Computed values

crystal, case, method, remark, "product-state energy referenced to the neutral dangling bond alone, gaseous H₂ and a hole at the valence band edge of Al₀.₂₅Ga₀.₇₅N [eV]"
an N dangling bond (backed by two Si) near the interface of Si3N4 on the polar faces of Al0.25Ga0.75N, "5.2 Å into the amorphous Si3N4 from interface 1, the metal face, (0001), of Al0.25Ga0.75N against Si3N4, total charge +1, reaction: N-H + H on an anion → bare N + H2", HISS, one path at one site in one model; the bonds that change differ from those named; not checked against measurements, -2.07